Calculated properties

With LC-ωPBE-D3(BJ)/SMD//B3LYP-D4, we obtain for the aqueous cleavage of the Si-O bond of Si(OH)F2-OSiH3 (a cluster model of SiO2) by water (helped by acetic acid) (explicit solvation by 3 further H2O, 1 mol dm⁻³ etchant, by an associative mechanism) (remark: this method missed its lab check) a Gibbs energy barrier at 25 °C (largest rise from the reactants or any minimum reached first) of 38.3 kJ/mol and a log10 of the Eyring rate per bond in s⁻¹ (25 °C, 1 mol/L of etchant) of 6.1.